DFT results

Task: estimate the r2SCAN+rVV10 result for the halfway point between AbBcBbA BcCaCcB and AbBcBbA CaAbAaC stacking in a parallel bilayer of WSi2N4 (out-of-plane pressure of 8 GPa, stacking labeled bottom to top, anions in uppercase) (remark: not checked against measurements).
Answer: energy (enthalpy) relative to AbBcBbA BcCaCcB stacking 38.82 meV per unit cell and van der Waals gap (distance between facing atomic planes) 2.669 angstrom